Q: What does PBEsol ΔSCF on r2SCAN+rVV10 geometries give for an F atom (in F5Mo; bonded to Mo; one of 2 alike) of the adsorbed product of the step MoF6 → MoF5* + F* on Al₂O₃(0001) (α phase, clean surface) (adsorbate coverage of 0.73 per nm²) (remark: its lab check passed, but had no case like this; the product may have lower forms; less sure, as electrons probably drifted into a level that the hole pulls down)?
A: The F 1s XPS peak position on a binding-energy scale zeroed at the adsorbate-free surface's vacuum level and calibrated with one measured line is 689.63 eV.

Task: estimate the PBEsol ΔSCF on r2SCAN+rVV10 geometries result for an F atom (bonded to Hf of the surface) of reacted XeF2 (split into Xe (with no bond to the surface) and 2 × F (on Hf)) on amorphous HfO₂ with 6.7 OH groups/nm² (adsorbate coverage of 0.84 per nm²) (remark: its lab check passed, but had no case like this; one small patch, and a learned potential made the glass; other products may be lower).
Answer: F 1s XPS peak position on a binding-energy scale zeroed at the adsorbate-free surface's vacuum level and calibrated with one measured line 687.80 eV